Computed values

compound; symmetry; system; theory; remark; result
FePd₃; I4/mmm; neutral missing Fe atom (VFe), 32-atom supercell; r²SCAN; -; "density of states within about 0.4 eV of the Fermi level 0.772 states/eV per atom; spin polarisation near the Fermi level -39.32 %; net spin moment of the cell 30.27 μB; largest spin moment on one atom 3.454 μB"
Au₃Cu₅Sn₈; P3̄m1; neutral Cu antisite on the Au site (CuAu) (site 1 of 2), 48-atom supercell; HSE; -; density of states within about 0.4 eV of the Fermi level 0.293 states/eV per atom
MgSc₃Pt₂; Pmc2₁; neutral Pt antisite on the Mg site (PtMg), 24-atom supercell; r²SCAN; -; density of states within about 0.4 eV of the Fermi level 0.744 states/eV per atom
Ta5Ru6Ni; Immm; -; r²SCAN; -; density of states within about 0.4 eV of the Fermi level 0.624 states/eV per atom
Cu3Au-type TiPt₃; -; Si substitutional on Pt (SiPt), substitution level 1/24; OFR2; doubtful; density of states within about 0.4 eV of the Fermi level 0.918 states/eV per atom
Sc3Se; P1; neutral Sc vacancy (13-fold site), 32-atom cell; r²SCAN; -; density of states within about 0.4 eV of the Fermi level 1.078 states/eV per atom
LaPd₂O₄; I4₁/a; -; LAK; -; density of states within about 0.4 eV of the Fermi level 0.543 states/eV per atom
Cr₃Si₄; I4/mmm; Ga substitutional on Si (GaSi) (next to 6 Cr and 4 Si), substitution level 1/20; GGA-PBEsol; -; density of states within about 0.4 eV of the Fermi level 0.380 states/eV per atom
Fe₂Si (diiron silicide); P3̄m1; As substitutional on Si (AsSi), substitution level 1/12; r²SCAN; doubtful; "density of states within about 0.4 eV of the Fermi level 0.416 states/eV per atom; spin polarisation near the Fermi level 41.18 %; net spin moment of the cell 25.03 μB; largest spin moment on one atom 2.803 μB"
MnFeGe; Pmmn; Co substituting for Fe, 1 in 8; r²SCAN; -; "density of states within about 0.4 eV of the Fermi level 0.497 states/eV per atom; spin polarisation near the Fermi level -33.59 %; net spin moment of the cell 43.56 μB; largest spin moment on one atom 3.402 μB"
Pt₄Cu₂InGa; I4/mmm; -; WC; -; "density of states within about 0.4 eV of the Fermi level 0.247 states/eV per atom; energy of mixing from Pt2CuGa and Pt2CuIn in the P4/mmm structure 19.19 meV/atom"
CaMg₆Cu₆; P6/mmm; neutral Ca antisite on the Mg site (CaMg) (12-fold site), 39-atom supercell; GAM; -; density of states within about 0.4 eV of the Fermi level 0.431 states/eV per atom
PdAu₂In; P4/mmm; neutral missing Pd atom (VPd), 32-atom supercell; MVS; -; density of states within about 0.4 eV of the Fermi level 0.360 states/eV per atom
Ba₂In₅AlGa₂; P4̄m2; -; TM; -; density of states within about 0.4 eV of the Fermi level 0.317 states/eV per atom
Sr2LaF8; Immm; -; r²SCAN; -; density of states within about 0.4 eV of the Fermi level 0.459 states/eV per atom
NiAgCu₄Al₂; R3m; neutral Al antisite on the Ni site (AlNi), 32-atom supercell; HSE; -; density of states within about 0.4 eV of the Fermi level 0.240 states/eV per atom
La2YGaN; P4/mmm; neutral N vacancy, 30-atom cell; r²SCAN; -; density of states within about 0.4 eV of the Fermi level 0.612 states/eV per atom
La₆Sc₃CoPt₅; C2/m; far configuration; WC; -; density of states within about 0.4 eV of the Fermi level 1.014 states/eV per atom
TaNb₅Mo₆; C2/m; Ti substitutional on Nb (TiNb) (site 3 of 3), substitution level 1/10; r²SCAN; -; density of states within about 0.4 eV of the Fermi level 0.779 states/eV per atom
Sr2Ir2GaGe; P4mm; -; GGA-PBEsol; -; density of states within about 0.4 eV of the Fermi level 0.484 states/eV per atom
WTiMo₂Se₈; Cm; S substitutional on Se (SSe) (site 4 of 8), substitution level 1/16; rVV10; -; density of states within about 0.4 eV of the Fermi level 0.405 states/eV per atom
Y₄CSeS₂; P2/m; P substitutional on Se (PSe), doped with 16.7% phosphorus; LDA; -; density of states within about 0.4 eV of the Fermi level 0.282 states/eV per atom
WP₂ (tungsten diphosphide); Cmc2₁; Zn substitutional on W (ZnW), substitution level 1/12; HSE12s; -; density of states within about 0.4 eV of the Fermi level 0.155 states/eV per atom
MoN (molybdenum mononitride); P31c; Pt substitutional on Mo (PtMo) (site 1 of 2), substitution level 1/24; r²SCAN+SOC; -; density of states within about 0.4 eV of the Fermi level 0.357 states/eV per atom